First-principles data

1. wurtzite ZnO doped with 16.7% Ca on the cation sites, 0 GPa, Zn40Ca8O48 quasirandom supercell, single configuration: HSE06 on r2SCAN+rVV10 geometries (remark: this method missed its lab check) calculated electronic band gap (counting any defect levels) 2.99 eV